First-principles data

Within DFT-PBEsol, Al (Fm-3m) (+0.5% biaxial strain in the (110) plane) (remark: doubtful: the k-mesh, or the interpolation on it, may be too coarse) is found to have an intrinsic resistivity at 300 K of 2.4 μΩ-cm. When unstrained Al (Fm-3m) is measured, the resistivity is 2.8 μΩ cm (bulk value).